Computed values

At the r2SCAN level, InSr$_{3}$N in #221 shows a formation energy per atom of -0.59 eV/atom. At the r2SCAN level, Sn$_{2}$AgNiLa$_{2}$ in #156 shows a formation energy per atom of -0.63 eV/atom. According to r2SCAN, Sr$_{2}$BaBr$_{5}$Cl in #156 has a formation energy per atom of -2.52 eV/atom. According to r2SCAN, Sr3RhSi in P4/nmm has a formation energy per atom of -0.49 eV/atom. At the r2SCAN level, ZnMnSrAs$_{2}$ in #156 shows a formation energy per atom of -0.86 eV/atom. According to r2SCAN, Co$_{2}$CsS$_{2}$ in #139 has a formation energy per atom of -0.72 eV/atom. According to optB86b-vdW, AgC$_{2}$N$_{3}$ in #63 has a formation energy per atom of 0.38 eV/atom. According to r2SCAN, Nb$_{2}$InO$_{5}$ in #65 has a formation energy per atom of -2.37 eV/atom. At the r2SCAN level, LiCa$_{4}$B$_{3}$O$_{9}$ in #9 shows a formation energy per atom of -3.02 eV/atom. At the r2SCAN+rVV10 level, Ir$_{2}$RbSb$_{2}$ in #139 shows a formation energy per atom of -0.33 eV/atom. According to r2SCAN, Bi2 Cs1 S4 Tl1 in P2/m has a formation energy per atom of -0.69 eV/atom. According to PBEsol, Tl$_{3}$Hg$_{4}$Pd$_{2}$Pr in #119 has a formation energy per atom of -0.27 eV/atom.